First-principles data

RPBE//r2SCAN+rVV10 predicts that the etch step *TaCl3 + *Cl → TaCl4(g) (the Ta is an adatom, and takes Cl from the terrace) on Ta(110) with its terrace covered by 4.9 Cl per nm² (cell area 1.23 nm²) (remark: not checked against measurements; the open-shell product is less sure; the product is barely a minimum) has an E_des of the gaseous product of 1.57 eV.
r2SCAN+rVV10 gives the etch step (*Ge)GeF3 + HF(g) → *GeH + GeF4(g) (HF breaking the last Ge-Ge back bond; once the site has reacted with 2 HF) on Ge(111) surface with each topmost Ge atom bonded to one H atom (in-plane cell area of 1.25 nm²) (remark: not checked against measurements; a better way to the gas may need less; may include the relief of strain in an etched pit; other bonds change too; the product probably lies well above its usual form) a desorption energy of the gas-phase product of 0.35 eV.
rev-vdW-DF2//r2SCAN+rVV10 gives the etch step *Ru + *OH + HF(g) → *Ru-F + H2O(g) (HF turning OH into H2O; once the site has reacted with 1 HF) on Ru(0001), with a quarter layer of O in hcp hollows (2×2) (1.01 nm² cell) (remark: not checked against measurements; a better way to the gas may need less) an E_des of the gaseous product of 1.37 eV.
RPBE//r2SCAN+rVV10 gives the reaction O-H* + O-W(NtBu)2(NMe2)* → (O)2W(NtBu)2* + HNMe2 (later ligand exchange; following O-H* + W(NtBu)2(NMe2)2 → O-W(NtBu)2(NMe2)* + HNMe2; the grafted W is bonded to one O and one OH of the surface) on amorphous InGaZnO4 with a surface OH concentration of 6.9 per nm² (surface supercell of 1.16 nm²) (remark: not checked against measurements; includes a rearrangement after desorption; one patch of a glass that a learned potential made) a product desorption energy of -1.27 eV.
r2SCAN+rVV10 gives the reaction H* + H* → H2(g) (recombinative desorption; both atoms leave one Ge atom) with both atoms from the first of two neighbouring top atoms that aren't dimerised (GeH-H and GeH-H) on H-covered Si(001)-2×1, with its top layer of Ge (surface supercell of 2.36 nm²) (remark: not checked against measurements; includes a rearrangement after desorption) a product desorption energy of -0.22 eV.
ωB97M-V//r2SCAN+rVV10 predicts that the etch step (*O)SiF3 + HCl(g) → *OH + SiClF3(g) (HCl breaking the last Si-O back bond; once the site has reacted with 2 HF) on amorphous SiO2 (4.1 OH/nm²) (one Si at the site coordinated before the step to F at 1.57, 1.57 and 1.57 Å and O at 1.59 Å, 1.45 nm² simulation cell) (remark: not checked against measurements; a better way to the gas may need less; one patch of a glass that a learned potential made; one site of one small amorphous model; the surface is metastable, as it has a lower form) has an E_des of the gaseous product of 0.36 eV.
rev-vdW-DF2//r2SCAN+rVV10 gives the etch step *MoO + *O → MoO2(g) (the Mo is an adatom, and takes O from the terrace) on Mo(110) with its terrace covered by 0.9 O per nm² (cell area 1.12 nm²) (remark: not checked against measurements; other bonds change too; the open-shell product is less sure) a product desorption energy, starting from its lowest-energy adsorption mode found of 6.35 eV.
rev-vdW-DF2//r2SCAN+rVV10 gives the ligand transfer F* + Si(CH3)4 → CH3* + SiF(CH3)3, which hands CH3 to a top La atom (originally bonded to 9 F) on LaF3(0001) (cell area 1.33 nm²) (remark: not checked against measurements; includes a rearrangement after desorption; other bonds change too) an E_des of the gaseous product of -0.05 eV.
rev-vdW-DF2//r2SCAN+rVV10 predicts that the etch step *OH + *OH → *O + H2O(g) (H2O forming from OH and a neighbouring OH; once the site has reacted with 2 HBr) on bare MgO(100) slab (in-plane cell area of 1.41 nm²) (remark: not checked against measurements) has a desorption energy of the gas-phase product of 1.11 eV.
rev-vdW-DF2//r2SCAN+rVV10 predicts that the etch step *IrO + *O → IrO2(g) (the Ir is an adatom, and takes O from the terrace) on Ir(111) with its terrace covered by 1.0 O per nm² (cell area 1.02 nm²) (remark: not checked against measurements; a structure isn't fully relaxed; the open-shell product is less sure) has a product desorption energy, starting from its lowest-energy adsorption mode found of 3.99 eV.
rev-vdW-DF2//r2SCAN+rVV10 gives the etch step *HfF5 + *O + HF(g) + HF(g) → *HfF5-F + *O-H + HF(g) (HF splitting its H-F bond over HfF5 and O, with a second HF as the proton's relay) on amorphous-phase HfO2, θ(F) = 6.7 nm⁻² (at a site where one Hf atom starts bonded to F at 1.89, F at 2.06, F at 2.09, F at 2.15, F at 2.16, O at 1.96 Å, 1.19 nm² cell) (remark: not checked against measurements; a better way to the gas may need less; one patch of a glass that a learned potential made; one site of one small amorphous model; the surface is metastable, as it has a lower form) an E_des of the gaseous product of 0.87 eV.
r2SCAN+rVV10 gives the reaction Mg(C5H5)2(g) + H* → MgC5H5* + C5H6(g) (exchange with a surface group; the molecule's C atom bonds to the surface group's H atom, and the rest of the molecule stays on the surface) at a surface N atom on H-covered AlN(000-1) (H on three top atoms in four, 1.00 nm² cell) (remark: not checked against measurements; includes a rearrangement after desorption) a product desorption energy of -0.40 eV.